First-principles data

Formula; Case; Theory; Remark; ΔE_seg from a substitutional site in bulk WSi2 (negative = attractive) [eV]
sulfur substituting for silicon at the (211) twin boundary in C11b WSi2; substituting for Si 2.5 Å from the boundary plane, one solute atom per 0.85 nm²; r2SCAN; not checked against measurements; -0.45